TiPt3Si6 (P3m1), (11-20) surface, 3.8 Å film by r2SCAN meta-GGA → work function Φ 4.77 eV
Ta2Nb2W7Mo (No. 156), point defect Zr_Nb (14-fold site), 1 in 6 by r2SCAN+SOC (remark: doubtful: it includes the strain energy of another functional's geometry) → ΔE_sub 0.73 eV
NbRu3 (No. 139), (1 0 0) facet, 7.7 Å film by r2SCAN meta-GGA → calculated band gap E_g 0.00 eV; vs observed: bulk NbRu3 (phase not stated): band gap 0 eV (a metal, no gap)
Hf2TiMoSi2 (P21/m), (010) surface, 10.5 Å film by r2SCAN meta-GGA → calculated band gap E_g 0.00 eV
Sb3AsS6, neutral point defect V_S (site 5 of 6) in a sheet, 40-atom cell, from the pure elements by HSE06 hybrid DFT (remark: doubtful: it includes the strain energy of another functional's geometry) → ΔE_f 1.19 eV
CdZn3S3Se (No. 156), neutral point defect V_S (next to 3 Cd and 1 Zn), 32-atom cell, from the pure elements by DFT-LDA (remark: doubtful: it includes the strain energy of another functional's geometry) → ΔE_f 3.40 eV
FeIr3Zn2 (No. 65), neutral point defect Zn_Fe, 36-atom cell, from the pure elements by PET-OMat-S (machine-learned potential) → ΔE_f -0.17 eV
Ac2O2BrCl (No. 99) by MACE-MPA-0 (machine-learned potential) → atomic volume 22.7 Å³ per atom
Cd4Zn2Se3Te3 (P3m1), In substituting for Cd (site 4 of 4), 1 in 12 by HSE06 hybrid DFT → calculated max. energy gap near E_F 0.636 eV, calculated E_gap (HOMO-LUMO) 0.000 eV
SrZn3Ga9 (No. 12) by optPBE-vdW → mean density of states in a window of roughly ±0.4 eV centred on E_F 0.348 states/eV per atom
CaRuBi2O8 (No. 10), neutral point defect Ca_Bi, 24-atom cell, from the pure elements by MACE-MPA-0 (machine-learned potential) (remark: doubtful) → ΔE_f -2.80 eV
ZrSnPtS6 (No. 156), point defect Ta_Zr, 1 in 4 by rVV10 → calculated max. energy gap near E_F 0.245 eV, calculated E_gap (HOMO-LUMO) 0.000 eV